compound	symmetry	theory	result
Zn2Ge3O8	C2/m	r2SCAN	b-axis hole effective mass 0.89 m0; hole effective mass m_h* at 3° from [100] 2.6 m0
C12H23BrO3	P-1	r²SCAN+rVV10	hole eff. mass (24° from [110]) 13 m0; hole eff. mass (25° from [1−11]) 29 m0; hole eff. mass (13° from [1−1−1]) 44 m0
CeVO3	P21/c	r²SCAN+U	b-axis hole effective mass 22 m0; hole mass 14° off the c-axis 34 m0; hole effective mass at 14° from the normal to the bc plane 42 m0
PaCuTlTe3	Cmcm	r²SCAN+rVV10	hole effective mass along a 47 m0